Task: estimate the PBEsol+DMFT result for Mn2FePdNi2 (#156).
Answer: max. long-lived d moment (PM state) 3.622 μB and max. instantaneous d moment 3.763 μB